First-principles data

orthorhombic YFe6Ga6 (Immm), neutral Y-on-Fe antisite defect (Y_Fe) (site 1 of 2), periodic cell with 26 atoms by r2SCAN meta-GGA => density of states N(E) averaged over approximately EF ± 0.4 eV 0.533 states/eV per atom, DOS spin polarization near EF -20.40 %, total magnetic moment per cell 23.21 Bohr magnetons, highest spin moment of any atom 2.716 Bohr magnetons
cubic W3Ag (Pm-3m), substitutional Nb on the W site (Nb_W), 1 in every 24 substituted by HSE12s => density of states N(E) averaged over approximately EF ± 0.4 eV 0.467 states/eV per atom
hexagonal zirconium monoxide (P-62m) by SCAN+rVV10 => density of states N(E) averaged over approximately EF ± 0.4 eV 0.053 states/eV per atom
monoclinic ScIr2Co (C2/m) by r2SCAN meta-GGA => density of states N(E) averaged over approximately EF ± 0.4 eV 0.918 states/eV per atom, DOS spin polarization near EF -10.09 %, polycrystalline shear modulus in the Voigt-Reuss-Hill approximation 79.83 GPa, isotropic Young's modulus in the Voigt–Reuss–Hill (VRH) scheme 210.9 GPa, highest spin moment of any atom 2.048 Bohr magnetons, Poisson's ratio νH in the Hill approximation 0.321
hexagonal Pt9Cu3B5 (P-62m) by r2SCAN+SOC => density of states N(E) averaged over approximately EF ± 0.4 eV 0.271 states/eV per atom
Mg5Ag4Cu (P4/mmm), Zn substituting for Ag (8-fold site), 1 in 16 by BEEF-vdW => density of states N(E) averaged over approximately EF ± 0.4 eV 0.277 states/eV per atom
monoclinic LaY2Ni4Zn2 (C2/m), substitutional Sc on the Y site (Sc_Y), 1 in every 8 substituted by mBEEF => density of states N(E) averaged over approximately EF ± 0.4 eV 0.657 states/eV per atom
triclinic GeSi3C3Sn (P1), substitutional N on the C site (N_C) (site 6 of 6), 1 in every 12 substituted by HISS => density of states N(E) averaged over approximately EF ± 0.4 eV 0.089 states/eV per atom
trigonal ordered Sn0.125Ge0.25Si0.625 (P3m1) by HSE06 hybrid DFT => density of states N(E) averaged over approximately EF ± 0.4 eV 0.069 states/eV per atom
orthorhombic ZrRhAs (Pnma), substitutional Cu on the Rh site (Cu_Rh), 25% Cu doping by v2-sregTM => density of states N(E) averaged over approximately EF ± 0.4 eV 0.452 states/eV per atom
Y3Bi2S (P-3m1) by r2SCAN meta-GGA => density of states N(E) averaged over approximately EF ± 0.4 eV 0.301 states/eV per atom
Mg7Sb (P-6m2), Cd substituting for Mg (site 2 of 3), 1 in 42 by mBEEF => density of states N(E) averaged over approximately EF ± 0.4 eV 0.349 states/eV per atom